(110) AuCaGaIn surface (Cmc2₁), 4.2 Å film by MS1 (remark: doubtful: it includes the strain energy of another functional's geometry) => surface energy per unit area 0.95 J/m2
(010) F₆LiV surface (C2/m), 10.8 Å film by EV93 => electron affinity χ 6.23 eV
(100) AlAu surface (Pnma), 12.4 Å film by rVV10 => theoretical band gap E_g 0.00 eV; vs expt.: bulk AlAu (phase not stated): band gap = 0 eV (metallic, no gap)
TaZn₇ (Fm3̄m), neutral Vac_Zn (next to 2 Ta and 10 Zn), 32-atom cell, Ta-rich by DFT-PBEsol (remark: doubtful) => E_form 0.30 eV
BCCoZr, film with its surfaces parallel to the (100) planes, about 10 Å thick (on the ordered crystal's own axes), with Fe for the outermost Co by DFT-PBEsol => theoretical band gap E_g 0.00 eV
Al₂N₅Sc₂Y (C2/m) by DFT (LDA) (remark: doubtful) => CBM effective mass 0.37 m0
Cr3Si-type Nb₃Si, Cr_Si, 1 in 8 by MGGAC => density of electronic states g(E) within roughly 0.4 eV on either side of the Fermi level 0.929 states/eV per atom
InGa3N4 (Pmm2), C substituting for N (next to 2 Ga and 2 In), 1 in 16 by hybrid DFT (HSE06) => substitutional energy 3.29 eV
Y4AuCu2Zn (R-3m), (10-10) surface, 7.1 Å film by BLYP => density of electronic states g(E) within roughly 0.2 eV on either side of the Fermi level 0.952 states/eV per atom
Ni3CdO7 (R-3) by PET-OMAD-S (machine-learned potential) => elastic stiffness coefficient c44 8.33 GPa, highest Gamma-point phonon wavenumber of the calculated cell 678.2 1/cm, Poisson's ratio (Voigt–Reuss–Hill average) 0.360
TiMoAuAl (Pmmm), neutral He interstitial, 32-atom cell, from the pure elements by DFT (r2SCAN) => E_form 4.27 eV
Ti2MoAl5 (P4/mmm), Hf substituting for Ti (site 2 of 2), 1 in 8 by hybrid DFT (HSE06) => substitutional energy 0.46 eV
Ni₉Si₂Ti (P4/mmm), neutral Vac_Ti, 48-atom cell by DFT-PBEsol => density of electronic states g(E) within roughly 0.4 eV on either side of the Fermi level 0.819 states/eV per atom
(100) AuInPd₃ surface (Cmcm), 6.9 Å film by DFT (r2SCAN) => electron work function 4.87 eV
Sc4Pd2AuAg (R-3m), neutral Sc-on-Ag antisite, 32-atom cell by DFT-PBEsol => density of electronic states g(E) within roughly 0.4 eV on either side of the Fermi level 0.941 states/eV per atom
GaRhZr₄ (I422) by BLYP => density of electronic states g(E) within roughly 0.4 eV on either side of the Fermi level 1.072 states/eV per atom